Computed values

LAK with a full core hole on r2SCAN geometries gives an O atom (neighbours Ga at 1.84 Å (which has 4 O), Zn at 1.89 Å (4 O), Zn at 1.96 Å (4 O)) in amorphous InGaZnO4 of low density (5.53 g/cm³) (defect-free, quenched sample 1, 1 eV broadening, energy scale calibrated to ZnO's measured peak) (remark: such values missed their lab check; a learned potential made the glass) an O K-edge absorption threshold (taken at a cross-section of 0.25 Mb) of 532.21 eV, a spectral centroid Ec of the oxygen K-edge absorption in the range 528 to 548 eV of 538.80 eV, a 1st peak energy in O K-XANES (of 2 peaks) of 534.0 eV and a position of the 2nd of 2 oxygen K-edge absorption peaks of 537.4 eV.